[DFT-r2SCAN] ZnIn2GeN4 (Pm, monoclinic): mean In-site bond distance (CN = 4) = 2.127 Å